IrCo₄NiGa₂ (R-3m, no. 166) by SevenNet-l3i5 (machine-learned potential) => heat of formation -0.1 eV atom⁻¹
Hf₂NiRh (P4/mmm, no. 123) by PET-OMat-S (machine-learned potential) => heat of formation -0.6 eV atom⁻¹
MgNi₂Al (P4/mmm, no. 123) by MACE-MPA-0 (machine-learned potential) => heat of formation -0.4 eV atom⁻¹
RhNi₆Cu₅ (Immm, no. 71) by SevenNet-l3i5 (machine-learned potential) => heat of formation 0.0 eV atom⁻¹